Compound, Symmetry, System, Functional, Remark, Result
Mo2MgSi2, P4/mbm, "(100) surface, 13.2 Å slab", LDA, -, calculated energy band gap 0.0 eV
CuSrGe, I41md, "(110) surface, 12.1 Å slab", GGA-PBEsol, -, surface energy 0.9 J m-2
2H-molybdenum diselenide, P63/mmc, "Pt incorporated on the Mo sublattice, substituted fraction x = 1/8", PBEsol+DMFT, -, largest persistent d-electron local moment in the paramagnet 0.091 Bohr magnetons; largest instantaneous d-shell magnetic moment 1.779 Bohr magnetons
Ba3Sr, C2/m, "(100) surface, 12.2 Å film", r²SCAN, -, surface energy 0.3 J m-2
VFr2OF5, I4mm, -, GGA-PBEsol, -, formation energy -2.8 eV/atom
ZrCaP2, R3m, "(11-20) surface, 3.8 Å slab", GGA-PBEsol, -, EA 3.8 eV
BiInO3 (bismuth indate), R3c, "(11-20) surface, 11.7 Å slab", r²SCAN, -, EA 3.4 eV
Pt2CoRh, R-3m, "(11-20) surface, 9.4 Å slab", LDA, -, work function 4.9 eV
Ni3In, P63/mmc, "Co substituting for Ni, 1 in 18", GGA-PBEsol, -, a-axis lattice constant 5.266 Å; length of lattice vector c 4.168 Å; average nearest-neighbor distance at the 12-coordinate dopant site 2.594 Å; ΔV/V (per-atom volumes) 0.072 %
HfTa3Si2, Fmm2, "neutral Hf vacancy, 36-atom cell, from the pure elements", r2SCAN+SOC, doubtful: it includes the strain energy of another functional's geometry, E_f 3.7 eV
PdNaKSe2, Cmc21, "Fe incorporated on the Pd sublattice, substituted fraction x = 1/6", r²SCAN, -, total magnetization of the cell 4 Bohr magnetons; maximum spin magnetic moment on a single atom 3.469 Bohr magnetons
Cd2SnO4 (cadmium orthostannate), Pbam, "Zn incorporated on the Sn sublattice, substituted fraction x = 1/4", ωB97X, "doubtful: the run may have ended in a false, metastable or unconverged electronic or spin state", calculated largest spacing between adjacent energy levels near the Fermi level 1.019 eV; calculated energy gap between occupied and unoccupied states 0.000 eV
Al5Ag, P4/mmm, "Sn incorporated on the Al sublattice (site 1 of 3), substituted fraction x = 1/20", LDA, doubtful, density of states within about 0.4 eV of the Fermi energy 0.349 states/eV per atom
YCoRuGe2, I-4m2, -, r²SCAN, -, density of states within about 0.4 eV of the Fermi energy 0.441 states/eV per atom
Rh2NiIn3, P-3m1, "(10-10) surface, 11.6 Å film", WC, doubtful: it includes the strain energy of another functional's geometry, surface energy 1.4 J m-2
NbK7As4, Pmn21, "neutral missing K atom (11-fold site), relative to the pure elements, supercell of 24 atoms", GGA-PBEsol, -, E_f 1.3 eV
PdTe2 (palladium ditelluride), P-3m1, "Nb incorporated on the Pd sublattice, substituted fraction x = 1/9", r²SCAN, -, a-axis lattice constant 4.015 Å; length of lattice vector c 5.532 Å; average nearest-neighbor distance at the 6-coordinate dopant site 2.781 Å; ΔV/V (per-atom volumes) 3.066 %
NiFe2As, I4/mmm, "P incorporated on the As sublattice, substituted fraction x = 1/9", r2SCAN+rVV10, -, density of states within about 0.4 eV of the Fermi energy 0.408 states/eV per atom; spin polarization near the Fermi level -15.01 %; total magnetization of the cell 53.1 Bohr magnetons; maximum spin magnetic moment on a single atom 2.865 Bohr magnetons
AlZnBaSi2, I-4m2, "(100) surface, 6.7 Å slab", r²SCAN, -, average nearest-neighbor distance 2.698 Å; distance between the top and bottom atomic planes of the slab 4.777 Å; minimum distance between any two atoms 2.493 Å
Sr4Ag, I4/m, "(001) surface, 6.0 Å film", rev-vdW-DF2, -, work function 2.7 eV
Pt5Se6Te4, P-3m1, "P incorporated on the Te sublattice (site 2 of 2), substituted fraction x = 1/12", HSE06+D3(BJ), -, density of states within about 0.4 eV of the Fermi energy 0.238 states/eV per atom
GeBiTe3, P-31m, -, r2SCAN+D3(BJ)-ATM, -, harmonic mean of the directional hole effective masses 0.457 m_0
Pb4AsI5, P-1, -, GGA-PBEsol, -, calculated largest spacing between adjacent energy levels near the Fermi level 0.683 eV; calculated energy gap between occupied and unoccupied states 0.683 eV
GaAl3As3Bi, R3m, -, PET-OMAD-S (machine-learned potential), -, volume per atom 25 Å³/atom
Zr2TiIr2In3, Amm2, "(010) surface, 12.9 Å film", r²SCAN, -, average nearest-neighbor distance 2.714 Å; distance between the top and bottom atomic planes of the slab 11.56 Å; minimum distance between any two atoms 2.558 Å
Co4SrBaP8, P4/mmm, -, MACE-MPA-0 (machine-learned potential), -, bulk elastic modulus 94 GPa
Fe5Pt4Pd, P4/mmm, -, PET-OMat-S (machine-learned potential), -, polycrystalline shear modulus in the Voigt-Reuss-Hill approximation 136.7 GPa; E_Hill 322.4 GPa; single-crystal elastic constant C11 410.2 GPa; single-crystal elastic constant C12 24.02 GPa; single-crystal elastic constant C13 101.4 GPa; single-crystal elastic constant C33 246.7 GPa
Y5Ge3, P63/mcm, "Sn substituting for Ge, 1 in 12", r²SCAN, -, density of states within about 0.4 eV of the Fermi energy 0.532 states/eV per atom
AlGa3N3As, Pm, -, r²SCAN, -, Debye temperature derived from elastic moduli 537.2 K
La2SnO, -, "(001) film, about 9 Å thick (on the ordered crystal's own axes), with Y for the outermost La", r²SCAN, -, density of states within about 0.2 eV of the Fermi energy 0.227 states/eV per atom
Fe3Ge, Fm-3m, "Ag incorporated on the Fe sublattice (next to 4 Fe and 4 Ge), Ag doping level: 8.33%", GGA-PBEsol, -, a-axis lattice constant 5.714 Å; average nearest-neighbor distance at the 8-coordinate dopant site 2.563 Å; ΔV/V (per-atom volumes) 4.464 %
SnTa2O6, C2/c, "Fe incorporated on the Ta sublattice, substituted fraction x = 1/8", r²SCAN, -, a-axis lattice constant 17.06 Å; unit-cell edge length b 4.835 Å; length of lattice vector c 5.512 Å; average nearest-neighbor distance at the 6-coordinate dopant site 1.917 Å; ΔV/V (per-atom volumes) -2.696 %